Simulation summary

tetragonal GeO<sub>8</sub>Si<sub>3</sub> [P-4, no. 81] (under uniaxial strain of +3% in the [100] direction) was studied in DFT (PBEsol), where its CBM effective mass equals 0.60 m_0.
Within DFT (PBE), orthorhombic HfO<sub>9</sub>Pb<sub>3</sub>Ti<sub>2</sub> [Cmmm, no. 65] (remark: doubtful) is found to have a CBM effective mass of 0.77 m_0.
Within DFT (r2SCAN), BaSrTi2O6 [P4/mmm] (+2.4% uniaxial strain along [100]) is found to have an atomic volume of 12.5 Å3/atom.
Within DFT (r2SCAN), orthorhombic AlO<sub>4</sub>Ta [Cmc2<sub>1</sub>, no. 36] (biaxial ε<sub>∥</sub> = -0.75%, (001) plane) (remark: doubtful) is found to have a CBM effective mass of 2.33 m_0.
TiNbRu4Al2 [P4/mmm] was studied in vdW-DF, where its enthalpy of formation equals -0.73 eV per atom.
Within DFT (r2SCAN), orthorhombic GeO<sub>4</sub>Si [Cmmm, no. 65] (under uniaxial strain of +2.4% in the [100] direction) is found to have a lowest optical-branch frequency at the BZ center (negative for an imaginary mode) of 201.3 cm-1 and an average high-frequency dielectric constant of 3.623.
hexagonal CoInO<sub>3</sub> [P6<sub>3</sub>/mmc, no. 194] was studied in MACE-MPA-0 (machine-learned potential) (remark: without LO-TO splitting), where its highest-frequency Γ mode without LO–TO splitting equals 482 cm-1.
Within PET-OMAD-S (machine-learned potential), SrBiO2I [Cmcm] (-0.5% uniaxial strain along [100]) is found to have a lowest optical-branch frequency at the BZ center (negative for an imaginary mode) of 46.91 cm-1.